1. one Re atom on a free-standing octahedral (1T) SnS₂ monolayer missing one S atom from the upper face and a nearest S atom from the lower face: HSE06+rVV10 on r²SCAN+rVV10 geometries (remark: the same calculation in r2SCAN+rVV10 missed its lab check; a second code binds it more weakly) binding energy (at its deepest site, against the free atom, positive if bound) 6.11 eV
2. one Sn atom on free-standing monolayer 1T-ZrS2 with one S vacancy in the upper face: r²SCAN+rVV10 (remark: this method missed its lab check) binding energy (at its deepest site, against the free atom, positive if bound) 3.03 eV, energy relative to the free atom (at the transition state for passing through) 0.45 eV, energy relative to bulk Sn (at its deepest site) 0.36 eV, energy relative to bulk Sn (at the transition state for passing through) 3.84 eV, energy relative to an adatom on the pristine sheet (at its deepest site) -0.58 eV, energy relative to an adatom on the pristine sheet (at the transition state for passing through) 2.90 eV
3. one Sn atom on free-standing monolayer 1H-WS2 with one S vacancy in the upper face: RPBE on r²SCAN+rVV10 geometries (remark: the same calculation in r2SCAN+rVV10 missed its lab check) binding energy (at its deepest site, against the free atom, positive if bound) 2.13 eV, energy relative to the free atom (at the transition state for passing through) 5.99 eV, energy relative to an adatom on the pristine sheet (at its deepest site) -1.66 eV, energy relative to an adatom on the pristine sheet (at the transition state for passing through) 6.46 eV
4. one V atom on a perfect InSe monolayer without a substrate: r²SCAN+rVV10 (remark: this method missed its lab check) binding energy (at its deepest site, against the free atom, positive if bound) 2.83 eV, energy relative to bulk V (at its deepest site) 2.09 eV
5. one Sc atom on suspended graphene with a tetravacancy of one C and its three nearest neighbours, mono-H-terminated at all 6 rim atoms: r²SCAN+rVV10 (remark: this method missed its lab check) binding energy (at its deepest site, against the free atom, positive if bound) 3.21 eV, energy relative to the free atom (at the transition state for passing through) -3.02 eV, energy relative to bulk Sc (at its deepest site) 0.99 eV, energy relative to bulk Sc (at the transition state for passing through) 1.18 eV, energy relative to an adatom on the pristine sheet (at its deepest site) -1.66 eV, energy relative to an adatom on the pristine sheet (at the transition state for passing through) -1.46 eV
6. Pd adatom on free-standing 1H-MoSe₂ monolayer with a MoSe_3 vacancy cut from the upper face, one Mo removed with three of its Se neighbours: rev-vdW-DF2 on r²SCAN+rVV10 geometries (remark: the same calculation in r2SCAN+rVV10 missed its lab check) binding energy (at its deepest site, against the free atom, positive if bound) 4.54 eV, energy relative to the free atom (at the transition state for passing through) -4.04 eV, energy relative to an adatom on the pristine sheet (at its deepest site) -2.37 eV, energy relative to an adatom on the pristine sheet (at the transition state for passing through) -1.87 eV
7. one Au atom on a free-standing trigonal-prismatic (1H) MoTe₂ monolayer lacking one Te atom in the upper face and the Te atom directly beneath it: RPBE on r²SCAN+rVV10 geometries (remark: the same calculation in r2SCAN+rVV10 missed its lab check) binding energy (at its deepest site, against the free atom, positive if bound) 1.74 eV, energy relative to the free atom (at the transition state for passing through) -1.20 eV, energy relative to an adatom on the pristine sheet (at its deepest site) -1.10 eV, energy relative to an adatom on the pristine sheet (at the transition state for passing through) -0.56 eV
8. cubic aluminum in Fm-3m, interstitial H paired with Si substituting for Al, 108-site cell, d_pair = 3.26 Å, 2 host neighbors in common, CN(H–Al) = 4: PBEsol on rescaled r²SCAN geometries (remark: not checked against measurements; takes r2SCAN's k-mesh correction, which is too large for this functional) binding energy (positive if they attract) -0.013 eV